ordered Mg₀.₂₅Zn₀.₇₅S (space group P4̄3m) by PET-MAD-S 1.6 (machine-learned potential) → alloy formation enthalpy from the F4̄3m parent compounds ZnS and MgS 11.94 meV atom⁻¹
Mg3ZnS4 (space group P-43m) by PET-MAD-S 1.6 (machine-learned potential) → alloy formation enthalpy from the F4̄3m parent compounds ZnS and MgS 8.656 meV atom⁻¹